DFT results

crystal, symmetry, case, functional, remark, me* [m_0], lab value
Hf₂S₆Zr, #12, biaxially strained by +1.5% in the (001) plane, PBE+D3(BJ), doubtful, 0.66, -
O₆PbSr₂Zr, #225, at a pressure of 7.5 GPa, DFT-PBEsol, -, 0.38, -
CaNb₂O₉Sr₃, #164, -, DFT-PBE, -, 0.78, -
Mg₂O₆SiSn, #146, -, DFT-PBEsol, -, 0.37, -
HfO₁₀Zr₄, #166, at a pressure of 10 GPa, r2SCAN+D3(BJ)-ATM, -, 0.88, -
CaO₆PbTi₂, #123, -, DFT (r2SCAN), doubtful, 0.68, -
alpha-N₄Si₃, -, biaxially strained by +2.4% in the (0001) plane, GFN1-xTB (tight binding), -, 0.84, "N4Si3 (amorphous): electron mass = 0.5 m_e (film, approximate value)"
PbSe₂Zn, #156, -, DFT-PBE, -, 0.38, -
Al₂GaSb₃, #119, "+1% uniaxial deformation along [001], cell otherwise fixed", DFT-PBEsol, -, 0.06, -
CaHfNaNbO₆, #216, -, DFT-PBEsol, -, 0.49, -
Cd₄ClIP₆, #5, biaxially strained by -0.8% in the (010) plane, DFT-PBE, -, 0.31, -
Ge₃N₈Si₃, #174, -, DFT-PBE, -, 0.36, -